First-principles data

revTPSS predicts that TcPdAs6 in Pn-3 has a mass density of 6.90 g/cm^3 and a Fermi-level density of states of 0.69 per eV per atom.
r²SCAN gives NbDy$_2$LiO$_6$ in R3 a mass density of 6.79 g/cm^3 and a decomposition energy ΔE$_d$ (compound minus competing phases) of 73 meV per atom.